Simulation summary

Task: estimate the DFT-PBEsol result for TaWS2Se2 (P-6m2, no. 187).
Answer: DOS within ~0.2 eV of EF 0.458 states/eV per atom

Task: estimate the revTPSS result for Pt5HgP (P4/mmm, no. 123).
Answer: DOS within ~0.2 eV of EF 0.444 states/eV per atom

Task: estimate the DFT-PBEsol result for B20 NiSi (P213, no. 198) (+2% axial strain in the [001] direction).
Answer: DOS within ~0.2 eV of EF 0.348 states/eV per atom

Q: What does LAK give for SrCaScTcO6 (F-43m, no. 216)?
A: The DOS within ~0.2 eV of EF is 0.536 states/eV per atom.

Task: estimate the DFT-PBEsol result for Hf2NbCN2 (Imm2, no. 44).
Answer: DOS within ~0.2 eV of EF 0.320 states/eV per atom

Q: What does DFT-PBEsol give for MnCoPtNi (Pmmm) (remark: doubtful)?
A: The DOS within ~0.2 eV of EF is 1.129 states/eV per atom, the avg. Fermi velocity vF is 2.536 10⁵ m/s and the spin polarisation near the Fermi level is 32.71 %.

Q: What does DFT-PBEsol give for CoNiRuAl (I-4m2)?
A: The DOS within ~0.2 eV of EF is 1.201 states/eV per atom, the avg. Fermi velocity vF is 2.320 10⁵ m/s, the spin polarisation near the Fermi level is -29.07 %, the maximum local spin moment is 1.255 Bohr magnetons, the direction-averaged Drude plasma frequency is 4.444 eV and the intraband plasma energy for polarisation parallel to the basal plane is 4.627 eV.

Q: What does DFT-PBEsol give for FeZrF6 (Fm-3m, no. 225) (fixed MnZrF6 cell)?
A: The DOS within ~0.2 eV of EF is 0.846 states/eV per atom, the spin polarisation near the Fermi level is -100 % and the maximum local spin moment is 3.698 Bohr magnetons.

Q: What does DFT-PBEsol give for HfZr2Cr (Pmmm, no. 47) (under biaxial strain of -3% in the (010) plane, other dimensions fixed)?
A: The DOS within ~0.2 eV of EF is 1.377 states/eV per atom, the avg. Fermi velocity vF is 3.538 10⁵ m/s, the spin polarisation near the Fermi level is -18.36 %, the maximum local spin moment is 2.006 Bohr magnetons, the E_strain is 26.35 meV atom⁻¹ and the mean biaxial stress (tension positive) is -7.743 GPa.

Task: estimate the DFT (r2SCAN) result for Pb2BiNbO6 (P4/mmm, no. 123) (pressurized to 2 GPa).
Answer: DOS within ~0.2 eV of EF 0.191 states/eV per atom

Task: estimate the DFT-PBEsol result for MnRhNiSn (F-43m, no. 216) ((111) biaxial strain, ε = +1%).
Answer: DOS within ~0.2 eV of EF 0.748 states/eV per atom, avg. Fermi velocity vF 4.035 10⁵ m/s, spin polarisation near the Fermi level -31.61 %, maximum local spin moment 3.508 Bohr magnetons, E_strain 2.764 meV atom⁻¹ and mean biaxial stress (tension positive) 3.143 GPa

Task: estimate the DFT-PBE result for Ni4GeSi3 (Pm) (+2.25% shear strain between [001] and [100]).
Answer: DOS within ~0.2 eV of EF 0.298 states/eV per atom, E_strain 2.493 meV atom⁻¹ and shear stress component 2.796 GPa

Q: What does DFT-PBEsol give for GaAlTe3 (Imma, no. 74)?
A: The DOS within ~0.2 eV of EF is 0.291 states/eV per atom.

Q: What does optB88-vdW give for Fe3CoMnNi (P4mm, no. 99) (+3.6% shear deformation between [001] and [110]) (remark: doubtful)?
A: The DOS within ~0.2 eV of EF is 1.229 states/eV per atom, the spin polarisation near the Fermi level is 14.10 % and the maximum local spin moment is 2.121 Bohr magnetons.

Q: What does DFT (LDA) give for PrAu2Al2 (P4/nmm) (remark: doubtful)?
A: The DOS within ~0.2 eV of EF is 2.983 states/eV per atom and the spin polarisation near the Fermi level is 81.06 %.

Q: What does DFT-PBEsol give for SrHg (Cmcm, no. 63) (fixed SrPb cell)?
A: The DOS within ~0.2 eV of EF is 0.888 states/eV per atom and the avg. Fermi velocity vF is 3.613 10⁵ m/s.

Q: What does DFT-PBE give for RuCoNiSi6 (P3m1, no. 156) ((0001) biaxial strain, ε = +1.5%)?
A: The DOS within ~0.2 eV of EF is 0.383 states/eV per atom and the mean biaxial stress (tension positive) is 3.473 GPa.

Task: estimate the PBE+D3(BJ) result for CuSnO2 (P4mm) (at 2 GPa).
Answer: DOS within ~0.2 eV of EF 0.424 states/eV per atom and avg. Fermi velocity vF 3.556 10⁵ m/s

Task: estimate the DFT-PBEsol result for Ta2W2MoN5 (C2).
Answer: DOS within ~0.2 eV of EF 0.407 states/eV per atom

Task: estimate the DFT-PBE result for VN (F-43m, no. 216).
Answer: DOS within ~0.2 eV of EF 1.053 states/eV per atom and avg. Fermi velocity vF 2.384 10⁵ m/s

Task: estimate the DFT-PBE result for L12 Ni3Pt (Pm-3m).
Answer: DOS within ~0.2 eV of EF 1.635 states/eV per atom, avg. Fermi velocity vF 2.508 10⁵ m/s, spin polarisation near the Fermi level -67.39 %, GH 90.83 GPa, E_Hill 237.3 GPa and elastic tensor component C11 282.3 GPa

Q: What does DFT-PBEsol give for NbRu3Al2 (Cmmm) (+2.4% uniaxial strain along [001])?
A: The DOS within ~0.2 eV of EF is 0.388 states/eV per atom, the E_strain is 7.274 meV atom⁻¹ and the axial stress under uniaxial loading (tensile positive) is 6.871 GPa.

Q: What does DFT-PBEsol give for MnVBi2 (P-3m1, no. 164)?
A: The DOS within ~0.2 eV of EF is 0.966 states/eV per atom, the avg. Fermi velocity vF is 2.630 10⁵ m/s, the spin polarisation near the Fermi level is 45.91 % and the maximum local spin moment is 3.421 Bohr magnetons.

Task: estimate the DFT (LDA) result for LaGa2 (P6/mmm).
Answer: DOS within ~0.2 eV of EF 0.581 states/eV per atom and avg. Fermi velocity vF 4.396 10⁵ m/s